* theta-Al2O3, hydrogen interstitial (H_i), charge 0, spin 1/2, about Cs symmetry, nucleus: Al with 6 O at 1.85 to 2.01 Å, 4.01 Å from the atom with the most spin, mean of 2 alike: DD-PBE0 on HSE06 geometries (remark: this charge is never the stable one; the isotropic part lacks core polarization) isotropic ²⁷Al HFCC 15.5 MHz, ²⁷Al anisotropic hyperfine constant b (A∥ = a + 2b) 1.27 MHz
* wurtzite AlN [P6_3mc], nitrogen-on-aluminum antisite (NAl), charge -3, spin 1/2, about C1 symmetry, nucleus: Al with 4 N at 1.81 to 1.90 Å, 2.33 Å from the atom with the most spin: r²SCAN on HSE06 geometries (remark: the isotropic part lacks core polarization) isotropic ²⁷Al HFCC 4.73 MHz, ²⁷Al anisotropic hyperfine constant b (A∥ = a + 2b) 2.02 MHz